{"compound": "2H-SnS2", "space_group": "P-3m1", "system": "sheet, 2 layers", "method": "HSE06@PBE", "ionization energy [eV]": 7.28, "experiment": "SnS2 (P-3m1): ionisation energy = 6.44 eV (single crystal, 300 K, slight surface contamination, possible band bending, XPS)"}